First-principles data

## BeCd2Te3 (Cmc21, #36)
r2SCAN+rVV10 results
shear modulus: 20 GPa
Young's modulus: 52 GPa

## BeGa2S4 (I-4, #82)
DFT-PBEsol results
shear modulus: 38 GPa
Young's modulus: 92 GPa

## ScAl3C3 (P63/mmc)
DFT-r2SCAN results
shear modulus: 150 GPa
Young's modulus: 352 GPa

## BaCu2Ga (R-3m, #166)
DFT-r2SCAN results
shear modulus: 23 GPa
Young's modulus: 60 GPa

## Hf3HgN (Cmcm, #63)
DFT-r2SCAN results
shear modulus: 90 GPa
Young's modulus: 229 GPa

## Cu3Sr3Zn (Cmcm, #63)
DFT-r2SCAN results
shear modulus: 19 GPa
Young's modulus: 48 GPa

## S2Ta3Te4 (C2/m, #12)
r2SCAN+rVV10 results
shear modulus: 25 GPa
Young's modulus: 60 GPa

## AsInTeZn (R3m, #160)
DFT-r2SCAN results
shear modulus: 26 GPa
Young's modulus: 68 GPa

## GeNb2 (I4/mcm, #140)
DFT-r2SCAN results
shear modulus: 94 GPa
Young's modulus: 242 GPa

## In4As3Se (I-42m)
r2SCAN+rVV10 results
shear modulus: 12 GPa
Young's modulus: 32 GPa

## In28Ga3BO48 (P-1)
DFT-r2SCAN results
shear modulus: 59 GPa
Young's modulus: 158 GPa

## Tc3CoRu9 (Pm)
DFT-r2SCAN results
shear modulus: 116 GPa
Young's modulus: 306 GPa